DFT results

compound, space group, functional, result
ScNi4Bi, #216, r2SCAN, magnetization 0.14 T; spin polarization at the Fermi level 19 %
Mg3BiN, Pm-3m, r2SCAN, theoretical band gap E_g 1.12 eV
MoTeO6, #148, r2SCAN, elastic modulus c15 4.1 GPa
ZrNb2As, Cmcm, r2SCAN, shear modulus G 85.3 GPa; elastic modulus (E) 218 GPa; Poisson ratio 0.28; crystallographic density D_x 7.84 g/cc; bulk modulus under hydrostatic loading 162 GPa; A_U 0.06
CaTiIr2, #123, r2SCAN, ω_p 5.40 eV; root-mean-square Fermi velocity 7.42 ×10⁵ m/s; resistivity–mean free path product (ρλ) 12.9 ×10⁻¹⁶ Ω m²; lowest free-carrier plasma energy 5.10 eV; highest plasma frequency ω_p in any direction 5.95 eV; resistivity scaling figure of merit ρλ for the best axis 9.71 ×10⁻¹⁶ Ω m²
Np2N2Se, #164, HSE06, theoretical minimum direct band gap 1.72 eV
LaCoSeO6, P312, r2SCAN+U, electron eff. mass (ab plane) 1.5 m_0; conduction-band effective mass along c 2.7 m_0
La6Ru2Zn, #12, r2SCAN, lightness (L*) 81; CIELAB a* -1; color parameter b* 1; chroma C* 2
MgTiCuIn, #99, r2SCAN, Curie transition temperature 181 K; magnetic transition temperature from mean-field theory (MFT) 270 K; Curie-Weiss temperature θ_CW 270 K; bandwidth of spin-wave excitations 265 meV
LiSnS2, #166, r2SCAN, interband contribution to ε_2 at 0.5 eV 0.00; interband contribution to ε_2 at 0.75 eV 0.00; interband contribution to ε_2 at 1 eV 0.00; interband contribution to ε_2 at 1.25 eV 0.00; interband contribution to ε_2 at 1.5 eV 0.00; interband contribution to ε_2 at 2 eV 0.12
C12H18N8O6, P-1, r2SCAN+rVV10, number of 2p electrons per carbon atom in filled states 2.6; centre of gravity of the occupied C 2p states with respect to the top of the valence band -5.06 eV; number of 1s electrons per hydrogen atom in filled states 0.6; centre of gravity of the occupied H 1s states with respect to the top of the valence band -5.71 eV; number of 2p electrons per oxygen atom in filled states 4.5; centre of gravity of the occupied O 2p states with respect to the top of the valence band -3.02 eV
MgFeIr2, #225, r2SCAN, magnetization 0.87 T; spin polarization at the Fermi level 51 %
C14H10CdN6O6, C2/c, r2SCAN + SOC, valence-band spin-splitting energy 0.00 meV; valence-band spin-splitting coefficient α 0.00 eV Å; CB spin splitting 0.00 meV; conduction band spin splitting parameter α_c 0.00 eV Å
Zr6CBr12, R-3, HSE06, theoretical minimum direct band gap 0.90 eV; theoretical band gap with SOC 0.83 eV
KCoC4O4, #15, r2SCAN, electron effective mass m* 9.40 m_0
MgZrMn4, #216, r2SCAN, first-neighbor distance r(Mn–Mn) 2.59 Å; nearest-neighbour bond length d(Mg–Mn) 3.05 Å; nearest-neighbour bond length d(Zr–Mn) 3.05 Å
(NH4)2CrO4, #12, r2SCAN+rVV10, effective electron mass at 5° to the a direction 2.7 m_0; effective electron mass in the b direction 4.1 m_0; electron effective mass at 5° from the normal to the ab plane 5.0 m_0
CaPt2In, #194, r2SCAN, EFG tensor eigenvalue V_zz for Ca -1.67 ×10²¹ V/m²; calcium electric field gradient (EFG) asymmetry parameter 0.00; absolute value of the nuclear quadrupole coupling constant of calcium 1.65 MHz; maximum calcium nuclear quadrupole resonance (NQR) frequency 0.353 MHz; EFG tensor eigenvalue V_zz for In 16.6 ×10²¹ V/m²; indium electric field gradient (EFG) asymmetry parameter 0.00
Ba6PdCu, #163, r2SCAN, Cu magnetic moment -0.04 μB
Ca2Au3ZnGe4, #115, r2SCAN, Ca 3d partial density of states at the Fermi level per eV per Ca atom 0.19; Au 5d partial density of states at the Fermi level per eV per Au atom 0.11; Zn 3d partial density of states at the Fermi level per eV per Zn atom 0.013; Ge 4s partial density of states at the Fermi level per eV per Ge atom 0.051; Ge 4p partial density of states at the Fermi level per eV per Ge atom 0.44
Li2Pt(OH)6, P21/c, r2SCAN, cell volume per atom 8.1 Å³/atom
MgZr2Rh2, #127, r2SCAN, elastic modulus c11 169 GPa; elastic modulus c12 118 GPa; elastic modulus c13 112 GPa; elastic modulus c33 202 GPa; elastic modulus c44 41.2 GPa; elastic modulus c66 52.4 GPa
Y2Pd2Al, #71, r2SCAN, ε′(633 nm) -8.4; ε_2 at 633 nm 12
Rb2KNpF6, #14, r2SCAN+U, cell volume per atom 21.0 Å³/atom